Simulation summary

formula  space group  system  functional  remark  result
Rb<sub>2</sub>MnI<sub>4</sub>  No. 139  -  r2SCAN  -  harmonic mean of the directional hole effective masses 1.199 m_0; ω<sub>max</sub>(Γ) of the simulation cell 150.4 cm^-1; largest atomic spin magnetic moment 4.577 μB
Ca<sub>4</sub>NAsTe  No. 63  -  r2SCAN  -  harmonic mean of the directional hole effective masses 0.337 m_0
LuTlSSe  No. 187  -  PBEsol  -  harmonic mean of the directional hole effective masses 0.271 m_0; polycrystalline shear modulus in the Voigt-Reuss-Hill approximation 27.85 GPa; Hill Young's modulus E<sub>H</sub> 70.37 GPa; elastic stiffness c11 84.03 GPa; elastic stiffness c12 28.73 GPa
RbK3AuICl2  Pm  -  PBEsol  doubtful  harmonic mean of the directional hole effective masses 1.543 m_0
ordered BeZn<sub>1.5</sub>Cd<sub>0.5</sub>Te<sub>3</sub>  No. 1  -  r2SCAN  -  harmonic mean of the directional hole effective masses 0.270 m_0; polycrystalline shear modulus in the Voigt-Reuss-Hill approximation 26.87 GPa; Hill Young's modulus E<sub>H</sub> 68.47 GPa; ω<sub>max</sub>(Γ) of the simulation cell 438.1 cm^-1; alloy formation enthalpy from the Cc parent compounds BeCd<sub>2</sub>Te<sub>3</sub> and BeZn<sub>2</sub>Te<sub>3</sub> 5.931 meV per atom; Poisson's ratio ν<sub>H</sub> in the Hill approximation 0.274
Li5BiF8  C2/m  -  PBEsol  doubtful: it relaxed to a cell whose proportions differ from the given one's by over 8%  harmonic mean of the directional hole effective masses 3.024 m_0; polycrystalline shear modulus in the Voigt-Reuss-Hill approximation 20.46 GPa; Hill Young's modulus E<sub>H</sub> 53.73 GPa; Poisson's ratio ν<sub>H</sub> in the Hill approximation 0.313; longitudinal wave velocity of the polycrystalline aggregate 4.277 km s⁻¹
AgAl<sub>2</sub>AsSe<sub>2</sub>  No. 119  -  MS0  -  harmonic mean of the directional hole effective masses 0.421 m_0
ordered PbS<sub>0.4</sub>Se<sub>0.6</sub>  No. 160  -  rev-vdW-DF2  doubtful: it relaxed to a cell whose proportions differ from the given one's by over 8%  harmonic mean of the directional hole effective masses 0.619 m_0
LiCaScF6  P3  -  PBEsol  doubtful  harmonic mean of the directional hole effective masses 4.227 m_0
B<sub>3</sub>PN<sub>2</sub>  No. 63  -  r2SCAN+rVV10  doubtful: the cells may differ in a second way, such as a distortion that only some of them made, so their differences needn't come from the stated change  harmonic mean of the directional hole effective masses 0.313 m_0
MgLa<sub>2</sub>SiO<sub>6</sub>  No. 87  -  PBEsol  -  harmonic mean of the directional hole effective masses 1.433 m_0
NaCdIrH6  F-43m  -  TASK  -  harmonic mean of the directional hole effective masses 1.539 m_0
Pb<sub>2</sub>AlTaO<sub>6</sub>  No. 225  -  OFR2  -  harmonic mean of the directional hole effective masses 0.449 m_0
BaCl<sub>4</sub>  No. 2  -  r2SCAN+D3(BJ)-ATM  -  harmonic mean of the directional hole effective masses 2.350 m_0
MgPb<sub>2</sub>S<sub>2</sub>Se  No. 139  -  PBEsol+D3  -  harmonic mean of the directional hole effective masses 0.364 m_0
In<sub>3</sub>GaAl<sub>2</sub>N<sub>6</sub>  No. 156  -  rev-vdW-DF2  -  harmonic mean of the directional hole effective masses 0.301 m_0
ordered ZnS<sub>0.25</sub>Se<sub>0.5</sub>Te<sub>0.25</sub>  No. 160  -  PBEsol+D3(BJ)  -  harmonic mean of the directional hole effective masses 0.249 m_0
Ge<sub>7</sub>S<sub>5</sub>SeTe  No. 160  -  PBEsol  doubtful: the gap is so narrow that the bands may be inverted  harmonic mean of the directional hole effective masses 0.399 m_0
ordered In<sub>0.4</sub>Ga<sub>0.4</sub>Al<sub>0.2</sub>N  No. 160  -  BEEF-vdW  -  harmonic mean of the directional hole effective masses 0.253 m_0
ordered MgS<sub>0.25</sub>Se<sub>0.25</sub>Te<sub>0.5</sub>  No. 160  -  PBEsol  -  harmonic mean of the directional hole effective masses 0.478 m_0
SrZnO<sub>2</sub>  No. 166  -  r2SCAN  -  harmonic mean of the directional hole effective masses 1.381 m_0
Na<sub>2</sub>ZrF<sub>6</sub>  No. 189  -  BLYP  doubtful  harmonic mean of the directional hole effective masses 6.035 m_0
ordered Mg<sub>0.5</sub>Zn<sub>0.5</sub>O  No. 160  +2% biaxial strain in the (0001) plane  WC  doubtful  harmonic mean of the directional hole effective masses 0.671 m_0
BaSrAuO2I  C2/m  -  r2SCAN  -  harmonic mean of the directional hole effective masses 4.605 m_0; ω<sub>max</sub>(Γ) of the simulation cell 586.7 cm^-1; alloy formation enthalpy from the R-3m parent compounds Ba<sub>2</sub>AuO<sub>2</sub>I and Sr<sub>2</sub>AuO<sub>2</sub>I 5.564 meV per atom